* V_O–H complex near the a-SiO2/a-InGaZnO4 interface, model 2, 2.3 angstroms inside the InGaZnO4 (amorphous) from interface 1: HSE06 (remark: one site in one model; shallow levels aren't counted; the passivant doesn't stay bonded at the defect; a nearby site is lower; a lower state of another sort isn't counted; includes a wider rearrangement of the stack) only stable charge state within the gap of amorphous InGaZnO4 3 e